According to r2SCAN+rVV10 with HSE06 band edges, P4/mbm RbAlF4(100) on P63mc GaN(10-10) has a valence offset (film less substrate) of -3.38 eV and a conduction offset (film less substrate) of 3.08 eV. At the r2SCAN+rVV10 with HSE06 band edges level, SrMg2N2(0001) [P-3m1]/B6As(0001) [R-3m] shows a valence offset (film less substrate) of 0.50 eV and a conduction offset (film less substrate) of 0.05 eV.